* trigonal MoCo<sub>2</sub>Au<sub>2</sub> (P-3m1, #164): OFR2 net magnetic moment 0.5 μB per atom
* tetragonal CaLu<sub>2</sub>AlO (P4/mmm, #123): HSE12s lowest optical phonon at the zone centre (negative if imaginary) 97.18 cm⁻¹
* Co2NiCu3Zn3Al3 (Cmm2): r²SCAN+rVV10 formation energy -0.3 eV per atom
* orthorhombic TiPt<sub>4</sub>Al (Cmmm, #65): DFT-PBEsol bulk modulus 228 GPa
* trigonal NaLiZnS<sub>2</sub> (P3m1, #156): PBEsol on HSE06 bands+SOC electron mobility at 300 K (mean over directions) 163.8 cm²/(V s), electron mobility at 300 K (in the basal plane) 180.8 cm²/(V s), electron mobility at 300 K (along c) 129.8 cm²/(V s)
* hexagonal TiCuIn (P6<sub>3</sub>/mmc, #194): DFT-r2SCAN density of states within about 0.2 eV of the Fermi level 0.844 states/eV per atom, shear modulus (Hill average) 56.55 GPa, Young's modulus (Hill average) 146.3 GPa, elastic constant C11 206.3 GPa, elastic constant C12 104.0 GPa, elastic constant C13 67.70 GPa
* tetragonal MgIrCu<sub>2</sub> (P4/mmm, #123): WC density of states within about 0.2 eV of the Fermi level 0.526 states/eV per atom, mean Fermi velocity 5.135 10⁵ m/s
* trigonal Cd<sub>3</sub>ZnS<sub>3</sub>Te (P3m1, #156), (0001) plane strained biaxially by +3%: DFT-PBEsol energy relative to the unstrained cell 11.89 meV/atom, mean in-plane stress, positive in tension 2.411 GPa